DFT results

At the r2SCAN-D4//ωB97X-D3(BJ) level, the gas-phase dissociation MoCp(CO) → Mo(CO) + Cp (remark: not checked against measurements; a ground state's spin is unsure) shows a BDE at 0 K of 3.84 eV.
According to PBEsol on HSE06 geometries, the complex formed by a vacancy on the N sublattice and a vacancy on the Si sublattice (V_N–V_Si) in beta-trisilicon tetranitride (P63/m, No. 176) (charge +1, spin 1, on the N site with 3 Si at a mean 1.73 Å, about C1 symmetry, nucleus: N with 2 Si at 1.71 to 1.72 Å, 3.02 Å from the atom with the most spin) has a ¹⁴N Fermi contact hyperfine constant of 13.0 MHz, a ¹⁴N dipolar HFCC A_dip (A∥ = A_iso + 2A_dip) of 14.4 MHz, a ¹⁴N nuclear quadrupole coupling constant of 3.18 MHz and a spin density integrated over the atom's Voronoi cell of 0.614 electrons.